DFT results

V_O–H complex near the m-HfO2(001)/a-SiO2 interface, 0.2 Å into the monoclinic HfO2 from interface 1 / DFT-HSE06 (remark: one site in one model; a metastable level; the passivant doesn't stay bonded at the defect; includes a wider rearrangement of the stack; its depth differs with its charge; this method missed its lab check) / transition level above valence band of monoclinic HfO2 (+3/+2) 4.68 eV